revPBE0 gives Cu2CdSnTe4 (I-4, No. 82) (remark: doubtful: it includes the strain energy of another functional's geometry) a relative energy E_rel (reference: I-42m ordering) of 8.420 meV/atom.

PBEsol predicts that Cu2InAlSe4 (Aem2) has a relative energy E_rel (reference: I-42m ordering) of 29.47 meV/atom.

HSE06 predicts that ordered Mg0.25Cd0.25Hg0.5Se (Pmm2, No. 25) has a relative energy E_rel (reference: I-42m ordering) of -0.121 meV/atom.

r2SCAN gives Sn4SbAs2 (P1) (remark: doubtful: it includes the strain energy of another functional's geometry) a relative energy E_rel (reference: I-42m ordering) of 13.88 meV/atom.

r2SCAN predicts that Mg2CuScS4 (Pmm2) has a relative energy E_rel (reference: I-42m ordering) of 50.48 meV/atom.

PBEsol gives YLu3Cu4C4 (Amm2, No. 38) a relative energy E_rel (reference: I-42m ordering) of -0.004 meV/atom.

PBEsol+U gives CZGeSe (Aem2, No. 39) (remark: doubtful: it includes the strain energy of another functional's geometry) a relative energy E_rel (reference: I-42m ordering) of -1.313 meV/atom.

PBEsol gives Rb2CdPbTe4 (P4/nbm, No. 125) a relative energy E_rel (reference: I-42m ordering) of 3.001 meV/atom.

r2SCAN gives AZTS (C2, No. 5) (remark: doubtful: it includes the strain energy of another functional's geometry) a relative energy E_rel (reference: I-42m ordering) of -20.36 meV/atom.

WC predicts that AgZn2GaO4 (Aem2) (remark: doubtful: it includes the strain energy of another functional's geometry) has a relative energy E_rel (reference: I-42m ordering) of 31.56 meV/atom.

r2SCAN gives Li3AgI4 (Amm2) a relative energy E_rel (reference: I-42m ordering) of 0.265 meV/atom.

r2SCAN gives HfZr2Pt4Bi4 (C2) a relative energy E_rel (reference: I-42m ordering) of 4.122 meV/atom.